Simulation summary

Compound & System & Method & Remark & Result \\
\hline
Rh(111) (clean surface) & C atom (in a molecule with no bond to the surface; bonded to 3 H and C; one of 3 alike) of intact adsorbed GaEt3, coverage 1.01 × 10¹⁴ cm⁻² & RPBE ΔSCF on r2SCAN+rVV10 geometries & its lab check passed, but had no case like this; at best metastable, as a reacted form is lower; a charge-transfer final state, so the main line may lie higher & BE(C 1s) relative to the Fermi edge with single-line experimental calibration 284.42 eV \\
clean TiN(100) surface & C atom (in C2H5; bonded to 2 H and C, and to Ti of the surface) of the adsorbed product of the step AlEt3 → AlEt2* + Et*, coverage 0.86 × 10¹⁴ cm⁻² & RPBE ΔSCF on r2SCAN+rVV10 geometries & its lab check passed, but had no case like this; the product may have lower forms & BE(C 1s) relative to the Fermi edge with single-line experimental calibration 283.31 eV \\
hydroxylated monoclinic ZrO2(-111), with 2.3 terminal OH, 2.3 bridging OH and 2.3 H2O per nm² & C atom (in C2H5Zn; bonded to 2 H, C and Zn) of the adsorbed product of the step O-H* + ZnEt2 → O-ZnEt* + C2H6, coverage 0.75 per nm² & r2SCAN ΔSCF on r2SCAN+rVV10 geometries & its lab check passed, but had no case like this; the product may have lower forms & C 1s binding energy (referenced to the vacuum level of the adsorbate-free surface, calibrated to one measured line) 288.48 eV \\
bare Si0.5Ge0.5(100) slab with surface dimers buckled in a p(2 × 2) pattern & C atom (in C8H13Pt; bonded to 3 H and C) of reacted Pt(MeCp)Me3 (split into C8H13Pt (on Ge and Si) and CH3 (on Si)), coverage 0.82 × 10¹⁴ cm⁻² & r2SCAN ΔSCF on r2SCAN+rVV10 geometries & its lab check passed, but had no case like this; one random arrangement of the alloy; other products may be lower & C 1s binding energy (referenced to the vacuum level of the adsorbate-free surface, calibrated to one measured line) 290.29 eV \\
clean (-111)-oriented monoclinic HfO2 surface & C atom (in C11H10Co2O5; bonded to O and Co, and to Hf of the surface) of the adsorbed product of the step CCTBA → CO* + C11H10Co2O5* (CCTBA dissociates at its Co-C bond), coverage 0.76 × 10¹⁴ cm⁻² & r2SCAN ΔSCF on r2SCAN+rVV10 geometries & its lab check passed, but had no case like this; the product may have lower forms; less sure, as electrons probably drifted into a level that the hole pulls down & C 1s binding energy (referenced to the vacuum level of the adsorbate-free surface, calibrated to one measured line) 292.32 eV \\
amorphous SiO2 with 2.1 OSiMe3 and 2.1 OH per nm² & C atom (in C5H10O2; bonded to 3 H and C; one of 3 alike) of reacted tBuCOOH (turned into C6H13O2 (with CH3 from the slab, on Si)), coverage 0.69 per nm² & PBEsol ΔSCF on r2SCAN+rVV10 geometries & its lab check passed, but had no case like this; one small patch, and a learned potential made the glass; the surface is metastable, as it has a lower form; other products may be lower & C 1s binding energy (referenced to the vacuum level of the adsorbate-free surface, calibrated to one measured line) 289.32 eV \\
hydroxylated α-Al2O3(0001) surface with 15.3 bridging OH groups per nm² & C atom (in a molecule with no bond to the surface; bonded to 3 H and C) of intact adsorbed EtCOOH, coverage 0.73 × 10¹⁴ cm⁻² & HSE06 ΔSCF on r2SCAN+rVV10 geometries & - & C 1s binding energy (referenced to the vacuum level of the adsorbate-free surface, calibrated to one measured line) 290.11 eV \\
bare β-Ga2O3(010) & C atom (in C2H6N; bonded to 3 H and N; C-N 1.46 Å) of reacted SiH(NMe2)3 (split into C4H12N2Si (on Ga and O), H (on Ga) and C2H6N (on Ga)), coverage 0.73 per nm² & HSE06 ΔSCF on r2SCAN+rVV10 geometries & its lab check passed, but had no case like this; the surface is metastable, as it has a lower form; other products may be lower & C 1s binding energy (referenced to the vacuum level of the adsorbate-free surface, calibrated to one measured line) 290.49 eV \\
OH/H-terminated Ge(100)-(2×1) (one of each per dimer, all OH on the same side of the dimer row) & C atom (in C2H4; bonded to 2 H and C, and to Ge of the surface; one of 2 alike) of reacted C2H4 (inserted into a surface Ge-Ge bond), coverage 0.78 × 10¹⁴ cm⁻² & r2SCAN ΔSCF on r2SCAN+rVV10 geometries & other products may be lower & C 1s binding energy (referenced to the vacuum level of the adsorbate-free surface, calibrated to one measured line) 288.88 eV \\
hydroxylated (001) surface of anatase TiO2 with 4.7 terminal OH groups per nm² & C atom (bonded to 2 H, C and P) of intact adsorbed BuPO3H2, coverage 0.78 × 10¹⁴ cm⁻² & HSE06 ΔSCF on r2SCAN+rVV10 geometries & its lab check passed, but had no case like this; the real surface's full reconstruction is left out & C 1s binding energy (referenced to the vacuum level of the adsorbate-free surface, calibrated to one measured line) 290.79 eV \\
bare GaN(10-10) & C atom (in C3H7O; bonded to H, O and 2 C) of reacted iPrOH (split into C3H7O (on Ga) and H (on N)), coverage 1.01 per nm² & HSE06 ΔSCF on r2SCAN+rVV10 geometries & its lab check passed, but had no case like this; other products may be lower & C 1s binding energy (referenced to the vacuum level of the adsorbate-free surface, calibrated to one measured line) 290.55 eV \\
Ir(111) (clean surface) & C atom (bonded to H, 2 C and Hf) of intact adsorbed HfCp(NMe2)3, coverage 0.98 × 10¹⁴ cm⁻² & r2SCAN ΔSCF on r2SCAN+rVV10 geometries & its lab check passed, but had no case like this; partly dissociated, with a bond stretched by over 18% & BE(C 1s) relative to the Fermi edge with single-line experimental calibration 283.66 eV \\
Cu(100) (clean surface) & C atom (bonded to 3 H and Si; one of 3 alike) of intact adsorbed SiMe3(NMe2), coverage 0.99 × 10¹⁴ cm⁻² & PBEsol ΔSCF on r2SCAN+rVV10 geometries & its lab check passed, but had no case like this; the hole is probably overscreened in this small cell & BE(C 1s) relative to the Fermi edge with single-line experimental calibration 284.36 eV \\
Ru(0001) (clean surface) & C atom (bonded to 3 H and C, and to Ru of the surface) of intact adsorbed Ru(acac)3, coverage 0.63 × 10¹⁴ cm⁻² & PBEsol ΔSCF on r2SCAN+rVV10 geometries & its lab check passed, but had no case like this; partly dissociated, with a bond stretched by over 18% & BE(C 1s) relative to the Fermi edge with single-line experimental calibration 284.90 eV \\
structurally distorted (100)-oriented cubic TaN with a bare surface & C atom (bonded to 3 H and C; one of 6 alike) of intact adsorbed SiH2(NHtBu)2, coverage 0.65 × 10¹⁴ cm⁻² & PBEsol ΔSCF on r2SCAN+rVV10 geometries & its lab check passed, but had no case like this; the thin slab distorts; the surface is metastable, as it has a lower form; the slab is probably too thin, so it may be 0.4 eV off; the hole is probably overscreened in this small cell & BE(C 1s) relative to the Fermi edge with single-line experimental calibration 286.09 eV \\
clean wz-ZnO(10-10) surface & C atom (in C5H7O2; bonded to O and 2 C; one of 2 alike) of reacted acetylacetone (enol) (split into C5H7O2 (on Zn) and H (on O)), coverage 0.75 × 10¹⁴ cm⁻² & PBEsol ΔSCF on r2SCAN+rVV10 geometries & other products may be lower; less sure, as electrons probably drifted into a level that the hole pulls down & C 1s binding energy (referenced to the vacuum level of the adsorbate-free surface, calibrated to one measured line) 291.89 eV \\
bare C54-TiSi2(001) & C atom (bonded to 2 F and 2 C; one of 4 alike) of intact adsorbed octafluorocyclobutane, coverage 0.64 per nm² & r2SCAN ΔSCF on r2SCAN+rVV10 geometries & its lab check passed, but had no case like this; the thin slab distorts; the surface is metastable, as it has a lower form; at best metastable, as a reacted form is lower & BE(C 1s) relative to the Fermi edge with single-line experimental calibration 290.91 eV \\
amorphous InGaZnO4 bearing 6.9 OH groups per square nanometer & C atom (in C12H33N4Zr; bonded to 3 H and N; one of 4 alike) of reacted Zr(NEtMe)4 (turned into C12H33N4Zr (with H from the slab, on Ga and O)), coverage 0.43 × 10¹⁴ cm⁻² & PBEsol ΔSCF on r2SCAN+rVV10 geometries & its lab check passed, but had no case like this; one small patch, and a learned potential made the glass; the surface is metastable, as it has a lower form; other products may be lower & C 1s binding energy (referenced to the vacuum level of the adsorbate-free surface, calibrated to one measured line) 289.89 eV \\
uncovered (111) face of CoSi2 with a terminal silicon–cobalt–silicon trilayer & C atom (bonded to 3 H and N; C-N 1.49 Å; one of 5 alike) of intact adsorbed Al(NMe2)3, coverage 0.91 × 10¹⁴ cm⁻² & r2SCAN ΔSCF on r2SCAN+rVV10 geometries & its lab check passed, but had no case like this & BE(C 1s) relative to the Fermi edge with single-line experimental calibration 285.43 eV \\
Co(0001) (clean surface) & C atom (in C5MoO5; bonded to O and Mo, and to 3 Co of the surface) of the adsorbed product of the step Mo(CO)6 → Mo(CO)5* + CO*, coverage 1.19 × 10¹⁴ cm⁻² & RPBE ΔSCF on r2SCAN+rVV10 geometries & its lab check passed, but had no case like this; the product may have lower forms & BE(C 1s) relative to the Fermi edge with single-line experimental calibration 285.21 eV \\
W(110) (clean surface) & C atom (bonded to H and 2 C, and to 3 W of the surface) of intact adsorbed tricarbonyl(1,3-cyclohexadiene)ruthenium, coverage 0.88 × 10¹⁴ cm⁻² & r2SCAN ΔSCF on r2SCAN+rVV10 geometries & its lab check passed, but had no case like this; partly dissociated, with a bond stretched by over 18% & BE(C 1s) relative to the Fermi edge with single-line experimental calibration 284.87 eV \\